Calculated properties

r2SCAN+rVV10 predicts that monoclinic La4PPdTe2 (P2/m, monoclinic) has an imaginary part of the interband dielectric function at 3 eV of 6.2 and an imaginary part of the interband dielectric function at 5 eV of 8.9.
DFT-r2SCAN predicts that Sc2MoGa5 (I4mm) has a wavelength of the reflectance dip of 620 nm and a R at the reflectance dip of 51 %.
DFT-r2SCAN gives tetragonal Ho2PbPd2 (P4/mbm, tetragonal) a real part of the relative permittivity at 633 nm of -0.26 and an absorptive part ε2 of the complex permittivity for 633 nm light of 18.
DFT-r2SCAN gives pyrochlore cadmium osmate a separation of the two highest valence bands in the VBM spin channel of 0.00 eV.
DFT-r2SCAN gives Ra2AmIrO6 (Fm-3m) a mean atomic volume of 15.4 Å³ per atom.
r2SCAN+U+rVV10 predicts that monoclinic Cl7Fe2K2 (C2/m, monoclinic) (remark: elastically unstable) has a C44 of 4.2 GPa, a C55 of 9.1 GPa, a C66 of 1.8 GPa, a C15 of -3.4 GPa, a C25 of 1.4 GPa and a C35 of 0.4 GPa.
DFT-r2SCAN gives hexagonal In9KRh2 (P6/mmm, hexagonal) an average partial charge on potassium by Bader partitioning of 0.78 e, an average partial charge on rhodium by Bader partitioning of -1.01 e and an average partial charge on indium by Bader partitioning of 0.14 e.
DFT-r2SCAN gives rhombohedral Pt7Sr2 (R-3m, rhombohedral) a plasma energy ħω_p of 3.49 eV, an RMS Fermi velocity of 4.41 ×10⁵ m/s, a ρλ of 19.0 ×10⁻¹⁶ Ω m², a minimum plasma frequency of 2.58 eV, an ωp,max of 3.86 eV and a product of bulk resistivity and mean free path (ρ0λ) along the optimal axis of 15.9 ×10⁻¹⁶ Ω m².
DFT-r2SCAN gives monoclinic C2F3La6N (C2/m, monoclinic) a mean atomic volume of 19.2 Å³ per atom.
r2SCAN+U+rVV10 gives KCaMnCl6 (C2/c) a dNN(Mn–Cl) of 2.32 Å, a dNN(Ca–Cl) of 2.64 Å and a dNN(K–Cl) of 3.03 Å.
DFT-r2SCAN gives MgCuGa (Pnma) a ρλ figure of merit along the worst transport axis of 16.8 ×10⁻¹⁶ Ω m².
DFT-r2SCAN predicts that orthorhombic MgNi2P (Cmcm, orthorhombic) has an average interband dielectric loss factor ε″ over the 800–2500 nm band of 22.
DFT-r2SCAN predicts that hexagonal MgScZn (P63/mmc, hexagonal) has a real part of the relative permittivity at 633 nm of 0.93 and an absorptive part ε2 of the complex permittivity for 633 nm light of 16.
DFT-r2SCAN gives Ca2Zn2Ge (C2/m) an absorption cross section per unit volume of a small sphere in water from 400 to 700 nm of 17 μm²/μm³ and an absorption cross section per unit volume of a small sphere in water from 700 to 1350 nm of 5.8 μm²/μm³.
DFT-r2SCAN gives tetragonal Ca3LaPt4 (P4/mmm, tetragonal) a C11 of 124 GPa, a C12 of 62.7 GPa, a C13 of 58.5 GPa, a C33 of 121 GPa, a C44 of 29.8 GPa and a C66 of 32.0 GPa.
r2SCAN+rVV10 gives orthorhombic Co2Cs2PdSe4 (Fmmm, orthorhombic) a principal EFG component Vzz at the Cs site of -6.25 ×10²¹ V/m², a (Vxx − Vyy)/Vzz at the Cs site of 0.36, an absolute value of the nuclear quadrupole coupling constant of cesium of 0.519 MHz, a maximum cesium nuclear quadrupole resonance (NQR) frequency of 0.110 MHz, a principal EFG component Vzz at the Co site of 10.9 ×10²¹ V/m² and a (Vxx − Vyy)/Vzz at the Co site of 0.57.
DFT-r2SCAN predicts that hexagonal Cd2GaMg6 (P-62m, hexagonal) has a color coordinate L* of 93, an a* value of 0.00, a CIELAB b* of -1 and a metric chroma C*ab of 1.
DFT-r2SCAN predicts that tetragonal LiNSr (P42/mmc, tetragonal) has a mean Li Bader volume of 4.1 Å3, a mean Sr Bader volume of 20.9 Å3 and a mean N Bader volume of 29.0 Å3.
r2SCAN+rVV10 gives triclinic C2H4CdN8O2 (P-1, triclinic) a theoretical direct band gap of 3.94 eV.
r2SCAN+rVV10 gives C7H13ClN2O (P-1) an average partial charge on carbon by Bader partitioning of 0.19 e, an average partial charge on hydrogen by Bader partitioning of 0.15 e, an average partial charge on oxygen by Bader partitioning of -0.81 e, an average partial charge on nitrogen by Bader partitioning of -0.88 e and an average partial charge on chlorine by Bader partitioning of -0.75 e.
DFT-r2SCAN predicts that monoclinic Nb2P2V3 (C2/m, monoclinic) (remark: metallic, and in good metals electrons carry most of the heat) has a ratio of bulk to shear moduli (K/G) of 2.24, a longitudinal elastic wave velocity (vl) of 7.13 km s⁻¹, a transverse sound velocity of 3.77 km s⁻¹, an average elastic wave velocity vm of 4.22 km s⁻¹, a Debye characteristic temperature of 520 K and a lower limit of lattice thermal conductivity of 1.4 W/m·K.
DFT-r2SCAN predicts that hcp Ho (P63/mmc) has a color coordinate L* of 78, an a* value of -1, a CIELAB b* of -1 and a metric chroma C*ab of 1.
r2SCAN+rVV10 predicts that trigonal Ac2Cl2Ge (P-3m1, trigonal) has an energy above the convex hull of 0.0 meV atom⁻¹, a cohesion energy of 4.89 eV per atom, a ρ of 6.32 g/cm³ and a formation enthalpy with spin-orbit coupling of -2.010 eV per atom.
DFT-r2SCAN gives cubic HfOSe (P213, cubic) an absolute value of the nuclear quadrupole coupling constant of oxygen of 2.00 MHz, a maximum oxygen nuclear quadrupole resonance (NQR) frequency of 0.600 MHz, a principal EFG component Vzz at the Se site of -4.77 ×10²¹ V/m² and a (Vxx − Vyy)/Vzz at the Se site of 0.00.